DFT results

| Compound | Symmetry | Case | Theory | Remark | Result |
|---|---|---|---|---|---|
| aqueous-phase scission of the silicon–germanium bond in SiH3-GeH3 (a molecular model for SiGe) by the HF2⁻ ion | - | 3 further explicit waters, etchant at 1 mol/L, associative path | ωB97M-V/SMD//B3LYP-D4 | this method missed its lab check; the change with temperature is unreliable; ωB97M-V's barriers for Ge and SiGe are far above those from measured etch rates | Gibbs energy of activation at 80 °C taken as the largest increase from the reactants or any preceding minimum 86.9 kJ/mol; log10 of the Eyring rate constant per bond (s⁻¹) at 80 °C and 1 M etchant 0.0 |
| an SnS-type monolayer of SnTe | - | at -4% biaxial strain, relaxed from a polar start | LDA | not checked against measurements; it has no polar well | energy of the valence band top measured from the vacuum level above -3.546 eV; EC − E_vac,top -3.287 eV |
| ordered Hf0.5Zr0.5O2 | #7 | V_Zr–V_O center, an ordered alloy, in its lowest form at each charge | DD-r2SCAN | not checked against measurements | relaxation volume ΔV_rel of the -2 charge state, Fermi energy at the valence band edge 5.7 Å³; trace of the relaxation volume tensor for q = -2, EF at the CBM 1.3 Å³; biaxial strain coefficient of the formation energy ((001) plane, tensile strain positive) in charge state -2, Fermi energy at the valence-band maximum 5 meV/%; strain sensitivity of the charged-state formation energy at the VBM, q = -2, uniaxial tensile stress along [100], signed per unit tensile strain 29 meV/% |
| amorphous In-Ga mixed oxide with a molar In-to-Ga ratio of 3:1 | - | O atom (neighbours Ga at 1.81 Å (which has 4 O), Ga at 1.99 Å (5 O), In at 2.10 Å (6 O)), defect-free, quenched sample 2, 1 eV broadening, energy scale calibrated to ZnO's measured peak | r2SCAN with a full core hole | such values missed their lab check; a learned potential made the glass | X-ray absorption onset E_onset at the O K edge (0.25 Mb criterion) 532.15 eV; O K-edge XAS centroid (528–548 eV) 538.53 eV; O K-edge XANES peak energy (peak 1 of 3) 534.8 eV; energy position of oxygen K-edge XANES peak 2 of 3 538.0 eV; hν at O K-edge XAS peak 3 of 3 540.1 eV |
| aluminum in place of an titanium atom in amorphous Ti42C17N41 | - | mean over sites | r²SCAN | not checked against measurements; a learned potential made the glass | substitutional energy with respect to bulk aluminum and bulk titanium 1.64 eV |
| bare W(110) | - | reaction HfCl4 → HfCl3* + Cl* at a full inhibitor layer of pyridine (bound by pyridine → C5H4N* + ½ H2; 4.7 per nm²), less one molecule per cell,, 1.48 nm² cell | r2SCAN+rVV10 | not checked against measurements; a higher saddle may lie on the way; the inhibitors move aside, over an unknown barrier | TS energy relative to separated reactants -1.12 eV; activation barrier from the adsorbed state 1.90 eV; increase in TS energy caused by the inhibitor, relative to the uninhibited surface, each at its best site 1.90 eV |
| gaseous SiCl2(AsH3) | - | name: (arsine)dichlorosilicon | ωB97X-D3(BJ) | - | zero point energy (ZPE) 0.764 eV; lowest harmonic vibrational frequency 68 1/cm; max. harmonic vib. freq. 2354 1/cm |
| hydroxylated monoclinic HfO2(-111), with 2.3 terminal OH and 2.3 bridging OH per nm² | - | Zn atom (bonded to 2 C, and to 2 O of the surface) of intact adsorbed ZnEt2, coverage 0.76 per nm² | r2SCAN+rVV10 | - | length of the shortest zinc–carbon bond 1.99 Å; largest bonded Zn–C distance 2.07 Å; closest Zn–O contact distance to the surface 2.05 Å; d_max(Zn–O) to the surface 2.14 Å; perpendicular height above the outermost heavy atom of the adsorbate-free substrate 0.5 Å |
| interstitial O in a stack of orthorhombic Hf0.5Zr0.5O2 between W(001) electrodes with 6.0 more O per nm² | - | in the electrode's outer plane at interface 2, 7.5×10¹³ per cm² | HSE06 | one site in one model; includes a wider rearrangement of the stack; only its sign was checked against measurements | electron barrier shift (positive for an increase in effective work function) -0.07 eV |
| bare Cu2O(111) | - | ordered monolayer of the amine C10H6F17N (R-NH2 → RNH2*, R = 1H,1H,2H,2H-perfluorodecyl), 2.15 molecules per nm², 2 per cell | rev-vdW-DF2 | not checked against measurements; a non-stoichiometric surface may be more stable; includes a rearrangement of the surface | reaction energy per molecule relative to the uncoated surface and gas-phase molecules (negative = favorable) -2.25 eV; SAM formation energy per area vs the unfunctionalized surface and gas-phase precursor (favorable when negative) -4.8 eV/nm² |
| fluorine incorporated in place of oxygen in an amorphous oxide of In, Ga and Zn in the atomic ratio 2:1:2 | - | at an O site originally bonded to Zn at 1.98 Å, In at 2.08 Å, In at 2.09 Å, Fermi level at the conduction band minimum, against ½F2 and ½O2 | HSE06 | a learned potential made the glass; not checked against measurements; one site in one model | formation energy of the defect in the +1 charge state -1.37 eV; formation energy of the defect in the -1 charge state 0.24 eV |
| antipolar orthorhombic Pbca Hf0.5Zr0.5O2 with a carbon cation fraction of 6.25% | - | stress-free, one quasi-random Hf15Zr15C2O64 cell | GGA-PBEsol | not checked against measurements | energy difference from the polar Pca2_1 phase, E − E(Pca2_1) -6.9 meV per formula unit |
| a free-standing (101) film of 6 cation layers cut from rutile (P42/mnm) TiO2 | - | 2×1 cell, with 2 NH3 taken up on each face per 50 Å² cell | r2SCAN+rVV10 | the same calculation in HSE06 missed its lab check; sensitive to the arrangement of H; the k-mesh can miss a band edge | E_vac − E_VBM(bulk) averaged over both surfaces 4.63 eV |
| 2H-MoS2 | #194 | Ni_Mo, with the pure elements as reservoirs | HSE06 | a hybrid suits this metal reservoir poorly; not checked against measurements | energy of formation for net charge 0 with the electron chemical potential at the VBM 4.90 eV; energy of formation for net charge -4 with the electron chemical potential at the VBM 9.29 eV |
| the aqueous cleavage of the Si-O bond of Si(OSiH3)F2-OSiH3 (a cluster model of SiO2) by H2SO4 | - | 3 further explicit waters, etchant at 1 mol/L, its parts already together, associative path | PBE0-D3(BJ)/SMD//B3LYP-D4 | this method missed its lab check; the change with temperature is unreliable | log10 of the per-bond transition state theory rate in s⁻¹ at 80 °C with 1 M preformed etchant complex 0.3; log10 of the per-bond transition state theory rate in s⁻¹ at 160 °C with 1 M preformed etchant complex 0.7 |
| the gas-phase dissociative ionization e⁻ + SiF2(NHtBu) → SiF(NHtBu) + F⁺ + 2 e⁻ | - | - | B2GP-PLYP-D3(BJ)//ωB97X-D3(BJ) | not checked against measurements | reaction threshold energy from thermochemistry at 0 K 21.91 eV |
| SiClCH3 on the silicon-terminated (021) surface of C49-phase TiSi2 (lattice parameters a < c < b) | - | - | optB88-vdW//rev-vdW-DF2 | the same calculation in rev-vdW-DF2 missed its lab check | formation energy w.r.t. CH4(g) + SiH4(g) + HCl(g) + H2(g) -1.33 eV |
| amorphous mixed oxide of indium, gallium and zinc in the atomic proportions 4:2:3 | - | O atom (bonded to 3 In and 1 Ga; 3.85 Å from the defect) at an O vacancy holding two H (charge +2; as one H on metal and a hydroxyl; the missing O was bonded to 2 In and 2 Ga; nearest metals Ga at 1.8 Å, Ga at 2.2 Å, In at 2.4 Å, In at 2.5 Å and Zn at 3.5 Å) | r²SCAN | not checked against measurements; a learned potential made the glass; without the cell's charged background, about 0.2 eV higher per unit of positive charge; with the core hole its sign may differ | O 1s BE shift (initial state only) vs. mean O BE of the defect-free film 0.49 eV; defect-induced initial-state shift in the O 1s binding energy of the same atom 0.00 eV |
| amorphous InGaZnO4 | - | In atom (with a share of the trapped electrons; neighbours O at 2.14, 2.20, 2.30 and 2.36 Å; nearest metal In at 2.93 Å; 2.85 Å from the defect) at interstitial H (charge -1; as a hydroxyl; nearest metals Ga at 2.5 Å, In at 2.7 Å, In at 2.9 Å, In at 2.9 Å and Zn at 3.0 Å) | r²SCAN | such values missed their lab check, which had only other elements; a learned potential made the glass; it may ionize in a larger cell; metals trap two of the electrons, and in HSE06 such forms are almost never as stable as charge +1; includes a lasting rearrangement of the glass | QCC C_Q for In-115 150 MHz; ηQ 0.57 |
| gas-phase reaction Ir(EtCp)(chd) → Ir(EtCp) + chd | - | chd: 1,3-cyclohexadiene | a collision-limit estimate on ωB97M(2)//PBE0-D3(BJ) with Lindemann falloff | not checked against measurements; the products need a change of spin | log10 of the upper-bound rate coefficient in s⁻¹ (300 °C, 100 Pa N2 buffer gas) -23.6 |
| heavily doped InP (F-43m) with 3.7% substitution of P by Se ([Se] = 7.3×10²⁰ cm⁻³) | - | periodic array of neutral dopants, at the undoped r2SCAN+rVV10 lattice, no spin-orbit coupling | HSE06 on r2SCAN geometries | this method missed its lab check | optical band gap widening of the undoped host with the same number of electrons in the rigid-band model 1.114 eV; electron effective mass from the plasma frequency (undoped host, rigid bands, same n) 0.273 mₑ; unscreened plasma energy of the undoped host in the rigid-band approximation at the same electron concentration 1.92 eV |
| initially bare TiN(100) in which 11.2 N per nm² have been substituted by O | - | 0.71 nm² cell | r2SCAN+rVV10 | the slab may be too thin | E_vac − EF 2.41 eV; work function shift with respect to the unmodified surface -0.39 eV |
| PtSi(011) (axes b < a < c), Si-terminated, with an atomic O adlayer | - | 1.58 nm² cell | rev-vdW-DF2 | - | work function for an areal density of 0.6 adsorbates per nm² 5.57 eV; q_Bader per adsorbate (average, 0.6 nm⁻²) -1.35 e |
| the gas-phase reaction LaCp3(CO) → LaCp3 + CO | - | - | a collision-limit estimate on PBE0-D3(BJ) | not checked against measurements; at the collision or kT/h limit | log10 of an upper bound on the high-pressure rate constant in s⁻¹ at 300 °C 13.1 |